First-principles data

When the a-Zr0.6Al0.4O1.1N0.47/4H-SiC interface is calculated with r2SCAN with hybrid band edges (remark: a learned potential made the glass; this method failed a lab check: barrier for electrons), the electron injection barrier is -0.224 eV.